Computed values

vacancy-compensated Pr-doped Hf$_{0.5}$Zr$_{0.5}$O$_2$ (monoclinic, P21/c) with 18.8% Pr on cation sites and 4.69% vacancies on O sites, zero pressure, one Hf$_{13}$Zr$_{13}$Pr$_6$O$_{61}$ SQS | r²SCAN+rVV10 (remark: the monoclinic phase is strongly distorted) | monoclinic angle: 97.9 degrees | cell volume normalized per cation site: 36.49 Å^3
carbon substituting for oxygen together with added hydrogen near the amorphous SiO$_2$/amorphous InGaZnO$_4$ interface, 1.7 Å from interface 1 on the amorphous InGaZnO$_4$ side | HSE06 hybrid DFT (remark: one site in one model; a metastable level; the passivant doesn't stay bonded at the defect; its depth differs with its charge; this method missed its lab check) | (0/-1) charge transition level above the VBM of amorphous InGaZnO$_4$: 2.02 eV
a-InGaZnO$_4$ surface at a coverage of 6.9 OH/nm², gain peak (mostly the Si-H stretch of SiH2 bonded to two O; the higher in wavenumber of 2 such) in the infrared difference spectrum (after less before, reacting groups only, field normal to the surface, 20 cm-1 line width) of the step O-H* + O-SiH2(NHtBu)* → (O)2SiH2* + tBuNH2 (earlier: SiH2(NHtBu)2 binds at O-H and loses NHtBu as tBuNH2), 1.2 nm² surface cell | r²SCAN+rVV10 (remark: not checked against measurements; one small patch, and a learned potential made the glass; the product may have lower forms) | IR intensity gain per cell, expressed as a single line of equal peak height: 110 km/mol
bixbyite In2O3 (space group Ia-3), F on O's site next to a vacancy of In, on the In site with 6 O neighbours at a mean 2.19 Å, net spin 1 μB at charge +1 and 0 μB at charge 0 | HISS + one-dimensional multiphonon theory with HSE06 coupling (remark: one charge is never the lowest (negative U); the host also self-traps holes; such values missed their lab check badly, and real capture can be far faster) | direct multiphonon hole capture cross-section at room temperature, charge state 0: 3e-16 cm²
zinc-blende GaN doped with 18.8% Ca on the cation sublattice and compensated by 6.25% vacancies on the N sublattice, zero pressure, one Ga$_{39}$Ca$_9$N$_{45}$ SQS | r²SCAN+rVV10 | cell volume normalized per cation site: 24.58 Å^3
a-Al$_2$O$_3$ surface at a coverage of 7.2 OH/nm², band of the bend of OH bonded to three Al (the higher in wavenumber of 2 such; one mode per cell) at the reacting site before the step O-H* + HfCl4 → O-HfCl3* + HCl, 1.1 nm² surface cell | DFT (PBEsol) (remark: not checked against measurements; one small patch, and a learned potential made the glass; other bonds also changed, which the equation doesn't show; rough, from few k-points) | sum of the two in-plane components of the infrared intensity per cell: 530 km/mol
wurtzite GaN (space group P63mc), Ca on Ga's site next to Mn on Ga's site, in its lowest form at each charge | r2SCAN meta-GGA (remark: not checked against measurements) | E(0/-1) - E$_{VBM}$: 1.30 eV | linear pressure coefficient of ε(0/-1) − E$_{VBM}$: 13 meV/GPa | pressure derivative of the (0/-1) level depth below the conduction-band minimum: 23 meV/GPa
amorphous In-Zn oxide (In:Zn = 1:5), O atom (neighbours Zn at 1.88 Å (which has 4 O), Zn at 1.90 Å (4 O), Zn at 1.94 Å (4 O)), defect-free, quenched sample 6, 1 eV broadening, energy scale calibrated to ZnO's measured peak | r²SCAN with a full core hole (remark: not checked against measurements; a learned potential made the glass) | O K-edge XAS peak cross-section (1st of 3 peaks): 0.97 Mb | O K-edge absorption cross section at the 2nd of 3 peaks: 0.59 Mb | O K-edge XANES intensity at the top of peak 3 of 3 (as a cross section): 0.57 Mb
zinc-blende gallium arsenide (space group F-43m, #216), N–Se defect pair (N$_\text{As}$–Se$_\text{As}$), charge 0, spin 1/2, about Cs symmetry, nucleus: Ga with 4 As at 2.45 to 2.47 Å, 4.31 Å from the atom with the most spin, mean of 2 alike | DD-PBE0 on HSE06 geometries (remark: this charge is never the stable one; the cell is far too small for this state; rough, as it's sensitive to the k-mesh; the isotropic part lacks core polarization) | isotropic hyperfine parameter a(⁶⁹Ga): 185 MHz | dipolar hyperfine coupling T(⁶⁹Ga) (A∥ = A$_{iso}$ + 2T): 2.92 MHz
GaPtSc (space group Pnma, #62), (001) single crystal, in-plane transport perpendicular to [010], fully diffuse surface scattering (p = 0) | r²SCAN + a Boltzmann size-effect model (remark: not checked against measurements; its bulk resistivity comes from a calculation that missed its lab check) | resistivity of a 5 nm wide square wire at 295 K: 34.2 micro-ohm cm | resistivity of a 10 nm wide square wire at 295 K: 28.0 micro-ohm cm | resistivity of a 20 nm wide square wire at 295 K: 24.9 micro-ohm cm
bare ZnS(110) of the F4̄3m zinc-blende polymorph, etch step (*Cl)(*SH)2ZnCl → the surface without it + ZnCl2(g) (ZnCl2 leaving; once the site has reacted with 2 HCl), 1.22 nm² supercell | r²SCAN+rVV10 (remark: not checked against measurements; no saddle was found) | activation energy: 1.24 eV
polar orthorhombic (Pca21) ZrO2 with Ca on 6.25% of the cation sites and Ta on 12.5% of the cation sites, stress-free, one quasi-random Zr26Ta4Ca2O64 cell, single domain, axis 1 the long one and 3 along the polarization as counted from fluorite | HSE06 hybrid DFT (remark: not checked against measurements) | stiffness coefficient C11: 298 GPa | stiffness coefficient C22: 384 GPa | stiffness coefficient C33: 384 GPa | stiffness coefficient C23: 127 GPa | stiffness coefficient C13: 89 GPa | stiffness coefficient C12: 115 GPa
dissociation of adsorbed Si$_2$H$_6$ into adsorbed SiH$_3$SiH$_2$ and H on the F-covered, Si-terminated TaSi$_2$(10-12) surface (15.7 F nm⁻²), supercell area of 1.53 nm² | harmonic transition-state theory on optB88-vdW//rev-vdW-DF2 (remark: the same calculation in rev-vdW-DF2 missed its lab check on clean surfaces' barriers; the layer has a lower arrangement that the search missed; the surface itself rearranges; counts from the reactant's rearranged layer; the search may have missed a lower arrangement of the layer; may include a further rebuilding of the surface) | common logarithm of the reaction probability per surface collision from the gas phase at 300 °C, layer blocking not included: -6.3
an O vacancy near the interface of orthorhombic HfO2(100) on amorphous SiO2, 1.8 Å into the orthorhombic HfO2 from interface 2, at a site bonded to 3 Hf | HSE06 hybrid DFT (remark: one site in one model; not converged with the cell's size; this method missed its lab check; includes rebonding) | ε$_{vert}$(+2 → +1) − E$_{VBM}$(orthorhombic HfO$_2$): 5.70 eV | E$_{rel}$ (q: +2 → +1, after the vertical transition): 1.78 eV | ε$_{vert}$(+1 → +2) − E$_{VBM}$(orthorhombic HfO$_2$): 2.22 eV | E$_{rel}$ (q: +1 → +2, after the vertical transition): 1.70 eV | total mass-weighted displacement, +2/+1: 9.1 amu^½ Å
carbon substituting for oxygen together with added hydrogen near the amorphous HfO$_2$/amorphous InGa$_3$Zn$_2$O$_8$ interface, 1.9 Å from interface 1 on the amorphous InGa$_3$Zn$_2$O$_8$ side | r2SCAN meta-GGA (remark: one site in one model; one charge is only metastable; the glass itself may hold the carrier; the passivant doesn't stay bonded at the defect; includes a wider rearrangement of the stack; an unsure charge correction; its depth differs with its charge; the same calculation in HSE06 missed its lab check) | (+7/+5) charge transition level above the VBM of amorphous InGa$_3$Zn$_2$O$_8$: 2.00 eV
amorphous In-Zn oxide (In:Zn = 1:1), Zn atom (bonded to 4 O; 3.65 Å from the defect) (the higher in coupling of 2 such) at an O vacancy (charge 0; the missing O was bonded to 1 In and 2 Zn; nearest metals Zn at 1.4 Å, Zn at 1.7 Å, In at 1.9 Å, Zn at 3.4 Å and Zn at 3.5 Å) | r2SCAN meta-GGA (remark: such values missed their lab check; a learned potential made the glass) | ⁶⁷Zn quadrupole coupling C_Q (eQV_zz/h): 25.3 MHz | quadrupole asymmetry parameter η: 0.57
H interstitial in amorphous In-W-Zn-O (In:W:Zn = 3:1:2), sample #3, 155 atoms | HSE06 + transition-state theory with r²SCAN prefactors (remark: a learned potential made the glass; the activation energy is too high, to judge by measurements on In-Ga-Zn oxides) | base-10 logarithm of the defect diffusivity in cm²/s at 100 °C, Fermi energy at the conduction band edge, with trapping at charge -1: -18.3 | base-10 logarithm of the defect diffusivity in cm²/s at 200 °C, Fermi energy at the conduction band edge, with trapping at charge -1: -14.6 | base-10 logarithm of the defect diffusivity in cm²/s at 300 °C, Fermi energy at the conduction band edge, with trapping at charge -1: -12.3 | base-10 logarithm of the defect diffusivity in cm²/s at 400 °C, Fermi energy at the conduction band edge, with trapping at charge -1: -10.7
CH$_3$CH$_2$I(ads) → CH$_2$CH$_2$I(ads) + H(ads) on Ru(0001) at a Cl precoverage of 5.9 nm⁻², supercell area of 1.02 nm² | rev-vdW-DF2 (remark: not checked against measurements) | reaction energy relative to isolated adsorbed species, without coadsorbate interactions: 0.53 eV
reaction Al(iPr-amd)Cl* → Al(iPr-amd)* + Cl* on Al/Cu-terminated η2-CuAl(001) (axes b < c < a), iPr-amd: N,N'-diisopropylacetamidinate | r²SCAN+rVV10//rev-vdW-DF2 (remark: the same calculation in rev-vdW-DF2 missed its lab check) | activation energy from the adsorbed reactant: 1.13 eV
Si$_3$H$_8$* → SiH$_3$SiH$_2$SiH$_2$* + H* on Cl-precovered Co/Si-terminated CoSi(100) (8.5 Cl/nm²), supercell area of 1.17 nm² | harmonic transition-state theory on optB88-vdW//rev-vdW-DF2 (remark: the same calculation in rev-vdW-DF2 missed its lab check on clean surfaces' barriers; the surface itself rearranges; the layer rearranges into a higher form than its reference, and a lower one may exist) | log10 of the reverse rate constant in s⁻¹ at 300 °C, per site at unit coverages: 11.0 | common logarithm of the reaction probability per surface collision from the gas phase at 300 °C, layer blocking not included: -10.9
(011) surface of Pbca HfO$_2$, long axis a, water at μ = -1.0 eV w.r.t. the isolated H2O energy at 0 K, minimum-energy termination found | r²SCAN+rVV10 (remark: this method missed its lab check) | surface formation energy: 1.24 J/m^2
InF$_3$(01-12) slab, ligand transfer F* + GaCl3 → Cl* + GaFCl2, which hands Cl to a top In atom (originally bonded to 6 F), 1.17 nm² supercell | HSE06-D3(BJ)//r²SCAN+rVV10 (remark: r2SCAN+rVV10 missed its lab check on barriers; a higher saddle may lie on the way) | E$_a$ from the adsorbed state: 0.85 eV | TS energy relative to separated reactants: -0.85 eV | E$_a$,rev (from the adsorbed products): 0.14 eV
SiH$_4$(ads) → SiH$_3$(ads) + H(ads) on HfSi(210) (Si termination, b < c < a setting) | harmonic transition-state theory on rev-vdW-DF2 (remark: this method missed its lab check on barriers) | log10 of the forward rate coefficient in s⁻¹ at 200 °C: 11.7 | log10 of the forward rate coefficient in s⁻¹ at 300 °C: 11.9 | log10 of the forward rate coefficient in s⁻¹ at 400 °C: 12.1 | log10 of the reverse rate constant in s⁻¹ at 300 °C, per site at unit coverages: 11.3 | log10 of the reaction probability per incident gas molecule at 300 °C: 0.0
Mo-site-doped 2H-MoSe$_2$ (P63/mmc) with an atomic ratio Ru/(Mo + Ru) of 4.17% (6.7×10²⁰ cm⁻³), bulk layered crystal, periodic array of neutral dopants, at the undoped r2SCAN+rVV10 lattice, a competing form, site symmetry -6m2 | r²SCAN+rVV10 (remark: not checked against measurements) | ΔE vs. the preferred mm2-site-symmetry configuration: 0.20 eV | mean bond distance between the ruthenium atom and its first neighbours: 2.494 Å | off-site displacement of the ruthenium atom: 0.00 Å | total moment μ$_{tot}$ per dopant: 1.99 μ_B
loss of one H atom from adsorbed AlH$_2$Cl to the Al/Ru-terminated RuAl(110) surface, leaving AlHCl* and H* | rev-vdW-DF2 (remark: this method missed its lab check) | activation energy from the adsorbed reactant: 0.02 eV | transition-state energy relative to the gas-phase reactant: -3.81 eV
zinc-blende boron phosphide, As interstitial defect, charge +1, defect conc. 1E20 cm-3, w/o free-carrier scattering | PBEsol (partly with r²SCAN force constants) + T-matrix and Boltzmann transport (remark: the same calculation in r2SCAN missed its lab check on dopants that give free carriers; from a small supercell, whose images affect the defect strongly) | 200 K lattice thermal conductivity: 186 W/(m K) | 400 K lattice thermal conductivity: 96.9 W/(m K) | 600 K lattice thermal conductivity: 71.4 W/(m K)
the transition state of the gas-phase protolysis SiHCl3 + CH3SH → SiHCl2SCH3 + HCl, singlet path | ωB97X-D3(BJ) | distance between the H and Cl atoms of the bond being made: 1.77 Å | Mayer bond index for the forming H-Cl bond: 0.29
the reaction Al(CH3)2ClF* + ZrF3* → Zr(CH3)F3* + Al(CH3)ClF* on Al-terminated D023-ZrAl3(110) | rev-vdW-DF2 (remark: this method missed its lab check; the saddle is only one stage's, and another may be higher; the barrier may be too low, as DFT didn't follow the whole path; DFT didn't follow the whole path) | E$_a$ relative to separately adsorbed reactants: 0.92 eV
diamond (carbon), substitutional Ni dopant, charge -1, spin 3/2, about Td symmetry, nucleus: C with 3 C at 1.50 Å and 1 Ni at 1.77 Å, 1.77 Å from the atom with the most spin, mean of 4 alike | HSE06 hybrid DFT | isotropic ¹³C hyperfine coupling constant: 14.5 MHz | dipolar part of the ¹³C hyperfine interaction, (A∥ − A$_{iso}$)/2: 10.5 MHz | integrated spin magnetization in the atom's Voronoi volume: 0.245 electrons | PAW-sphere s spin population of the atom: 0.011 electrons | atomic p spin population ρ$_p$ (PAW sphere): 0.151 electrons
WO$_2$Cl$_2$(a) → WO$_2$Cl(a) + Cl(a) on Si-terminated t-WSi$_2$(112) predosed to a coverage of 12.9 O atoms/nm², supercell area of 1.24 nm² | rev-vdW-DF2 (remark: the surface itself rearranges; may include a further rebuilding of the surface) | W–Cl distance in the transition state, breaking bond: 2.82 Å | TS imaginary mode frequency with a frozen slab (absolute value): 47 cm-1 | q$_{Bader}$(ads) at the TS: -1.01 e | zero-point energy correction to the forward activation energy: 0.00 eV
non-crystalline Ga-Zn oxide of metal composition Ga:Zn = 2:1, O atom (bonded to 3 Ga; 3.64 Å from the defect) (the lower in coupling of 2 such) at interstitial H (charge +1; as a hydroxyl; nearest metals Ga at 2.3 Å, Ga at 2.4 Å, Ga at 2.6 Å, Ga at 3.3 Å and Ga at 3.3 Å) | HSE06 on r²SCAN geometries (remark: such values missed their lab check; a learned potential made the glass; the sign means little, as η is near 1) | electric quadrupole coupling constant C_Q of the O-17 nucleus: 4.42 MHz
amorphous In-Ga-Zn oxide (In:Ga:Zn = 2:1:3), O atom (bonded to 1 In and 3 Zn at 1.93 to 2.21 Å), defect-free, quenched sample 6 | LAK on r²SCAN geometries (remark: such values missed their lab check; a learned potential made the glass) | electric quadrupole coupling constant C_Q of the O-17 nucleus: 3.62 MHz